With hybrid DFT (HSE06), we obtain for HfZrV2Ge2 (I4mm) a bulk modulus of 164 GPa.